Computed values

Within r2SCAN ΔSCF, a Ga atom (with a share of the trapped electrons; neighbours O at 1.85, 1.90 and 1.94 Å; nearest metal In at 2.61 Å; 1.68 Å from the defect) at an O vacancy (charge 0; the missing O was bonded to 1 In and 2 Ga; nearest metals In at 1.6 Å, Ga at 1.7 Å, Ga at 2.2 Å, Zn at 3.4 Å and Zn at 3.5 Å) in amorphous In-Ga-Zn oxide (In:Ga:Zn = 2:1:1) (remark: not checked against measurements; a learned potential made the glass) is found to have a Ga 2p core-level shift (CLS) from the mean Ga binding energy in the pristine film of -0.77 eV.

A C atom (bonded to 2 H, C and Ru) of intact adsorbed RuCpEt(CO)2 on hydroxylated monoclinic HfO2(-111), with 2.3 terminal OH and 2.3 bridging OH per nm² (coverage 0.76 per nm²) was studied in r2SCAN+rVV10, where its shortest C-H bond distance equals 1.09 angstrom, its maximum bond distance r_max(C–H) equals 1.10 angstrom, its bond distance R(C–C) equals 1.52 angstrom, its C-Ru bond distance equals 2.16 angstrom and its vertical offset Δz from the highest non-H atom of the pre-adsorption surface equals 1.2 angstrom.